Computed values

Calculations on orthorhombic CoNi(210) [Pbcm] with r²SCAN yield a surface energy of 2.37 J/m².

With r²SCAN, we obtain for tetragonal Sr2BeSi2O7(101) [P42/mnm] a surface energy of 0.74 J/m².